Computed values

## 15R-silicon carbide in R3m, #160
HSE06 hybrid DFT results
calculated band gap E$_{g}$: 2.88 eV
experiment: band gap = 2.99 eV (15R, indirect)